| Crystal | System | Functional | Remark | Result |
|---|---|---|---|---|
| amorphous SiO2 surface with an OH density of 4.1 nm⁻² | reaction Ru(tmm)(CO)3 → Ru(tmm)(CO)2* + CO (Ru(tmm)(CO)3 = tricarbonyl(trimethylenemethane)ruthenium) at a full inhibitor layer of phenylphosphonic acid (bound by PhPO3H2 + OH* → PC6H6O3* + H2O; 3.4 per nm²), less one molecule per cell,, surface cell area 1.45 nm², p = 10 Pa | transition-state theory on ωB97M-V//r2SCAN+rVV10 | not checked against measurements; a higher saddle may lie on the way; an upper limit; from a constrained structure, not a true saddle; one patch of a glass that a learned potential made; the constraint may raise the top; the slab has a lower form; with estimated vibrations | log10 of the rate constant of the reaction from the adsorbed state in s⁻¹ (250 °C) -15.2 |
| TiN(111) capped by 1 ML O in the next-layer N positions, with one in three O bearing H | reaction Ru(cymene)(chd) → C16H21Ru* + H* (by C-H scission; Ru(cymene)(chd) = (1,3-cyclohexadiene)(p-cymene)ruthenium), lateral cell area: 0.93 nm² | rev-vdW-DF2//r2SCAN+rVV10 | not checked against measurements | reaction energy (from the separated reactants to the adsorbed products) 0.74 eV |
| clean ruthenium (0001) surface | reaction Ru(EtCp)2 → C14H17Ru* + H* (by C-H scission; Ru(EtCp)2 = bis(ethylcyclopentadienyl)ruthenium) at a full inhibitor layer of 1-hexene (bound by BuCHCH2 → C6H11* + ½ H2; 4.4 per nm²), less one molecule per cell,, surface cell area 1.57 nm², p = 10 Pa | transition-state theory on rev-vdW-DF2//r2SCAN+rVV10 | not checked against measurements; an unconfirmed saddle; assumes that the H is carried off; with estimated vibrations | log10 of the net rate per site in s⁻¹, ignoring competing reactions (150 °C) 1.8; log10 of the net rate per site in s⁻¹, ignoring competing reactions (250 °C) 1.1; log10 of the net rate per site in s⁻¹, ignoring competing reactions (350 °C) 0.7 |
| bare W(110) | reaction Mo(NMe2)4 → C8H23MoN4* + H* (by C-H scission; Mo(NMe2)4 = tetrakis(dimethylamido)molybdenum) at a full inhibitor layer of butanethiol (bound by BuSH → C4H9S* + ½ H2; 6.1 per nm²), less one molecule per cell,, 1.48 nm² cell, gas at 10 Pa | transition-state theory on rev-vdW-DF2//r2SCAN+rVV10 | not checked against measurements; from a constrained structure, not a true saddle; the final products' energy is unknown; the reference layer relaxed to a lower form; with estimated vibrations | log10 of the net rate per site in s⁻¹, ignoring competing reactions (150 °C) -53.1; log10 of the net rate per site in s⁻¹, ignoring competing reactions (250 °C) -44.1; log10 of the net rate per site in s⁻¹, ignoring competing reactions (350 °C) -38.0 |
| amino-functionalized HfO2(001) (monoclinic phase, μ-NH2 coverage 3.8/nm², μ-OH coverage 3.8/nm²) | reaction N-H* + Ru(EtCp)2 → N-Ru(EtCp)* + EtCpH (Ru(EtCp)2 = bis(ethylcyclopentadienyl)ruthenium), surface cell area 1.06 nm², p = 10 Pa | transition-state theory on ωB97M-V//r2SCAN+rVV10 | r2SCAN+rVV10 missed its lab check on sticking probabilities; crowded by its periodic images; the slab has a lower form; with estimated vibrations | log10 of the net rate per site in s⁻¹, ignoring competing reactions (150 °C) -20.7; log10 of the net rate per site in s⁻¹, ignoring competing reactions (250 °C) -17.0; log10 of the net rate per site in s⁻¹, ignoring competing reactions (350 °C) -14.4; log10 of the net rate per site in s⁻¹, ignoring competing reactions (450 °C) -12.5 |
| clean copper (111) surface | reaction [C4H9S]* + TiBr4 → Br* + [C4H9S]TiBr3 at a full inhibitor layer of butanethiol (bound by BuSH → C4H9S* + ½ H2; 6.1 per nm²), less one molecule per cell,, surface cell area 1.48 nm², p = 10 Pa | transition-state theory on rev-vdW-DF2//r2SCAN+rVV10 | not checked against measurements; from a constrained structure, not a true saddle; the top may be a constrained point on the way into the layer; with estimated vibrations | log10 of the net rate per site in s⁻¹, ignoring competing reactions (250 °C) -7.5; log10 of the net rate per site in s⁻¹, ignoring competing reactions (400 °C) -5.8; log10 of the net rate per site in s⁻¹, ignoring competing reactions (550 °C) -4.7 |
| amorphous WO3 with 4.1 OH per nm² (a model of tungsten's native oxide) | reaction O-[C5H13O2Si]* + MoO2Cl2 → O-MoOCl2(O[C5H13O2Si])* at a full inhibitor layer of trimethoxy(propyl)silane (bound by Si(nPr)(OMe)3 + H* → SiC5H13O2* + CH4O; 2.0 per nm²), less one molecule per cell,, 1.46 nm² cell, gas at 10 Pa | transition-state theory on optB88-vdW//r2SCAN+rVV10 | not checked against measurements; from a constrained structure, not a true saddle; one patch of a glass that a learned potential made; with estimated vibrations | log10 of the rate constant of the reaction from the adsorbed state in s⁻¹ (400 °C) -0.9 |
| amorphous Si3N4 with 4.3 NH2 and 4.3 NH per nm² | reaction Ru(tmm)(CO)3 → Ru(tmm)(CO)2* + CO (Ru(tmm)(CO)3 = tricarbonyl(trimethylenemethane)ruthenium) at a full inhibitor layer of pinacolborane (bound by HBpin + H* → BC6H12O2* + H2; 1.7 per nm²), 1.16 nm² cell, gas at 10 Pa | transition-state theory on optB88-vdW//r2SCAN+rVV10 | not checked against measurements; from a constrained structure, not a true saddle; its edge-sharing tetrahedra may be unusually reactive; one patch of a glass that a learned potential made; the constraint may raise the top; the slab has a lower form; with estimated vibrations | log10 of the rate constant of the reaction from the adsorbed state in s⁻¹ (250 °C) -15.5 |
| clean platinum (111) surface | HfCl4 adsorbed on a full inhibitor layer of butanal (bound by butanal → C4H7O* + ½ H2; 5.4 per nm²), lateral cell area: 1.67 nm² | r2SCAN+rVV10 | not checked against measurements; the adsorbed precursor has a lower state, perhaps behind a barrier; the reference layer relaxed to a lower form | molecular adsorption energy (negative if bound) -0.40 eV |
| a-Al2O3 at 7.2 OH nm⁻² with surface-bound O-Ru(C6H6)(chd·H)* from the Ru(C6H6)(chd) + O-H* step that moves H onto chd | reaction Ru(C6H6)(chd·H)* + H2 → RuH(C6H6)* + chd·H2, surface cell area 1.11 nm², p = 10 Pa | transition-state theory on optB88-vdW//r2SCAN+rVV10 | not checked against measurements; a higher saddle may lie on the way; a lower path may exist; one patch of a glass that a learned potential made; the slab has a lower form | log10 of the rate constant of the reaction from the adsorbed state in s⁻¹ (250 °C) 4.2 |
| wz-CoO(0001) with 5.7 bridging OH nm⁻², as a model of the native oxide on cobalt | tricarbonyl(trimethylenemethane)ruthenium adsorbed on a full inhibitor layer of (dimethylamino)trimethylsilane (bound by SiMe3(NMe2) + H* → SiC3H9* + C2H7N; 2.8 per nm²), less one molecule per cell,, lateral cell area: 1.40 nm² | transition-state theory on r2SCAN+rVV10 | not checked against measurements; with estimated vibrations | Arrhenius activation energy of molecular desorption (250 °C) 0.73 eV; log10 of the prefactor of molecular desorption in s⁻¹ (250 °C) 17.6; log10 of the rate constant of molecular desorption in s⁻¹ (150 °C) 8.9; log10 of the rate constant of molecular desorption in s⁻¹ (250 °C) 10.6; log10 of the rate constant of molecular desorption in s⁻¹ (350 °C) 11.7 |
| uncovered cubic TaN(100) in a distorted form | tricarbonyl(cycloheptatriene)molybdenum adsorbed, surface cell area 1.54 nm², p = 10 Pa | transition-state theory on rev-vdW-DF2//r2SCAN+rVV10 | not checked against measurements; a structure isn't fully relaxed; its electronic state is in doubt; the adsorbed molecule has a nearly broken bond; the ideal slab's distortion is peculiar to this cell | log10 of the equilibrium fractional coverage by the intact molecule, ignoring reactions (250 °C) 0.0 |